{"compound": "Pd2Ni6N", "system": "(111)-cut slab, slab thickness of about 8 Å, indexed in the ordered cell, Ni atoms nearest the surface replaced with Co", "method": "HSE06", "computed band gap [eV]": 0.00}
{"compound": "La4CuZn", "space_group": "P4/mmm, #123", "system": "(110) facet, 7.9 Å thick film", "method": "r2SCAN+SOC", "computed band gap [eV]": 0.00}
{"compound": "Cs2MnSnTe4", "space_group": "Fddd, #70", "system": "(001) facet, 19.0 Å thick film", "method": "HSE06", "computed band gap [eV]": 1.53}
{"compound": "Sc8Te", "space_group": "P-62m, #189", "method": "HSE06", "computed band gap [eV]": 0.00}
{"compound": "NbRu3", "space_group": "P63/mmc, #194", "system": "(0001) facet, 4.3 Å thick film", "experiment": "bulk NbRu3 (phase not stated): band gap 0 eV (a metal, no gap)", "method": "rVV10", "computed band gap [eV]": 0.00}
{"compound": "NbW2", "space_group": "Cmmm", "system": "(100) surface, 9.5 Å film", "method": "PBEsol", "computed band gap [eV]": 0.00}
{"compound": "Ti3Pd3GeSi2", "space_group": "Imm2", "method": "HSE06", "computed band gap [eV]": 1.08}
{"compound": "Fe6Co", "system": "(11-20)-cut slab, approximately 10 Å thick, {321} in cubic notation", "method": "r2SCAN", "computed band gap [eV]": 0.00}
{"compound": "FeTi2Si2", "space_group": "P4/mbm", "method": "PBEsol", "computed band gap [eV]": 0.00}
{"compound": "NbPt2Pd6", "space_group": "C2/m, #12", "system": "(100) facet, 11.1 Å thick film", "method": "r2SCAN+SOC", "computed band gap [eV]": 0.00}
{"compound": "LuYO4", "space_group": "Cm, #8", "system": "(010) facet, 5.4 Å thick film", "method": "r2SCAN", "computed band gap [eV]": 2.75}
{"compound": "Nb2W2O11", "space_group": "R-3m, #166", "system": "freestanding sheet, 2 monolayers", "method": "HSE06+D3", "computed band gap [eV]": 3.78}
{"compound": "Ga3AlBAs5", "space_group": "Cm, #8", "system": "(010) facet, 7.7 Å thick film", "method": "HSE06", "computed band gap [eV]": 1.44}
{"compound": "Hf4TeSe3", "space_group": "C2", "method": "HSE06", "computed band gap [eV]": 0.00}
{"compound": "orthorhombic Pt3Si", "system": "(100) facet, 8.3 Å thick film", "method": "PBEsol", "computed band gap [eV]": 0.00}
{"compound": "LaBr3 (lanthanum tribromide)", "system": "(0001)-cut slab, thickness ≈ 11 Å, Cl substituted for the outermost Br", "method": "HSE06", "computed band gap [eV]": 4.48}